Q: What does harmonic transition-state theory on optB88-vdW//rev-vdW-DF2 give for the reaction Zn(C2H5)* + H* → Zn* + C2H6* on Ru(0001) precovered with 11.8 O per nm² (1.02 nm² cell) (remark: the same calculation in rev-vdW-DF2 missed its lab check on clean surfaces' barriers; the barrier may be too low, as DFT didn't follow the whole path; DFT didn't follow the whole path)?
A: The log10(k_f/s⁻¹) at 200 °C, per site at unit coverages is -2.5, the log10(k_f/s⁻¹) at 300 °C, per site at unit coverages is 0.2, the log10(k_f/s⁻¹) at 400 °C, per site at unit coverages is 2.0 and the log10 of the reverse rate constant in s⁻¹ at 300 °C, per site at unit coverages is 0.4.